r2SCAN+rVV10 run on BiI3-type SmI3 finished: mean atomic volume = 44.2 Å³ per atom
PBE run on RbSrVO4 (Cmcm) finished: ΔH_f = -2.61 eV atom⁻¹
HSE06 with spin-orbit coupling run on HfTaNbO7 (P1, triclinic) finished: computed electronic band gap = 3.72 eV
LDA run on La5Sb3As (P6_3/mcm, hexagonal) finished: ΔH_f = -1.23 eV atom⁻¹